First-principles data

With transition-state theory on r²SCAN+rVV10, we obtain for the reaction Co(CO)3(NO) → Co(CO)2(NO)* + CO on methylated amorphous SiO2 (a model of SiOCH), with 2.8 Si-CH3 and 1.4 OH per nm² (1.45 nm² cell, gas at 10 Pa) (remark: this method missed its lab check on sticking probabilities; one patch of a glass that a learned potential made; the slab may have a lower form) a log10(net TOF / s⁻¹) at 150 °C, without competing reactions of -12.3, a log10(net TOF / s⁻¹) at 250 °C, without competing reactions of -9.9, a log10(net TOF / s⁻¹) at 350 °C, without competing reactions of -8.2 and a log10(net TOF / s⁻¹) at 450 °C, without competing reactions of -7.0. Calculations on the reaction F* + MoOCl4 → MoOFCl4* (bound by one of its O in the place of that F) on amorphous Al<sub>2</sub>O<sub>3</sub> with a surface F density of 7.2 nm⁻² (cell footprint 1.11 nm², gas pressure set to 10 Pa) with transition-state theory on optB88-vdW//r²SCAN+rVV10 (remark: r2SCAN+rVV10 missed its lab check on sticking probabilities; includes a rearrangement of the surface; one patch of a glass that a learned potential made; the product can fall back, so it assumes a further step that takes 1 s; the slab has a lower form; with estimated vibrations) yield a log10(net TOF / s⁻¹) at 150 °C, without competing reactions of -7.1, a log10(net TOF / s⁻¹) at 250 °C, without competing reactions of -7.8, a log10(net TOF / s⁻¹) at 350 °C, without competing reactions of -8.9 and a log10(net TOF / s⁻¹) at 450 °C, without competing reactions of -9.7. Calculations on the reaction HfCp(NMe2)3 → C11H22HfN3* + H* (by C-H scission; HfCp(NMe2)3 = (cyclopentadienyl)tris(dimethylamido)hafnium) at a full inhibitor layer of pyridine (bound by pyridine → C5H4N* + ½ H2; 4.7 per nm²), less one molecule per cell, on bare W(110) surface (cell footprint 1.48 nm², gas pressure set to 10 Pa) with transition-state theory on optB88-vdW//r²SCAN+rVV10 (remark: not checked against measurements; a product has no bond to the surface, and might desorb; assumes that the H is carried off; the inhibitors move aside, over an unknown barrier; with estimated vibrations) yield a log10(net TOF / s⁻¹) at 150 °C, without competing reactions of -8.3, a log10(net TOF / s⁻¹) at 250 °C, without competing reactions of -8.1 and a log10(net TOF / s⁻¹) at 350 °C, without competing reactions of -7.9. With transition-state theory on optB88-vdW//r²SCAN+rVV10, we obtain for the reaction RuCpEt(CO)2 → Ru(C5H5)Et(CO)* + CO (RuCpEt(CO)2 = dicarbonyl(cyclopentadienyl)(ethyl)ruthenium) on β-Si<sub>3</sub>N<sub>4</sub>(0001) slab carrying 6.0 OH and 6.0 NH surface groups per nm² (cell footprint 1.50 nm², gas pressure set to 10 Pa) (remark: r2SCAN+rVV10 missed its lab check on sticking probabilities; the slab has a lower form; with estimated vibrations) a log10(net TOF / s⁻¹) at 150 °C, without competing reactions of -16.2, a log10(net TOF / s⁻¹) at 250 °C, without competing reactions of -13.3, a log10(net TOF / s⁻¹) at 350 °C, without competing reactions of -11.4 and a log10(net TOF / s⁻¹) at 450 °C, without competing reactions of -9.9.